Crystal	Space group	Functional	Result
ScGeNbO₆	P4₂nm	r²SCAN	hole effective mass in the ab plane 1.8 m₀; hole effective mass along c 2.3 m₀
TaTiYO₆	P2₁/c	r²SCAN	hole effective mass m_h* at 13° from the (001) normal 1.4 m₀; hole eff. mass (b direction) 3.1 m₀; effective mass of holes at 13° to the a-axis 6.9 m₀
C₁₉H₁₄N₂	P1̄	r2SCAN+rVV10	effective hole mass along a direction 5 degrees from the crystallographic b axis 1.9 m₀; m_h* at 15° from [101̄] 13 m₀
Mo₂YbKO₈	Pbcn	r²SCAN	hole effective mass along c 2.1 m₀; hole effective mass along the a axis 2.5 m₀
HgSmCsTe₃	Cmcm	r2SCAN+rVV10	hole effective mass along the a axis 0.18 m₀; hole effective mass along c 1.1 m₀; hole eff. mass (b direction) 1.9 m₀
Ac3CuAl2O9	P-3m1	r²SCAN	hole effective mass in the ab plane 1.2 m₀; hole effective mass along c 3.4 m₀
CuMg30MnO32	P4/mmm	r2SCAN+U	hole effective mass in the ab plane 24 m₀
C₂₀H₂₄N₂	P1̄	r2SCAN+rVV10	effective mass of holes at 8° to the a-axis 8.8 m₀; hole effective mass at 13° from the c axis 14 m₀; effective hole mass at 3 degrees from the direction perpendicular to the a–c plane 27 m₀